{"formula": "Bi3Ni2Fe2Zr4Sb", "sg": "C2, #5", "xc": "r²SCAN", "E_f [eV/atom]": -0.43}